When Mo$_{5}$Nb$_{3}$ [No. 229] is calculated with r²SCAN, the λ$_{e}$-ph is 0.26, the percentage of the electron-phonon coupling constant λ from the three lowest branches is 16 %, the critical temperature for superconductivity is 0.00 K, the T$_{c}$ (anisotropic) is 0.00 K, the phonon-enhanced Sommerfeld coefficient is 12 mJ/(K² mol of formula units) and the DOS at E$_{F}$ summed over both spin channels is 0.50 per eV per atom.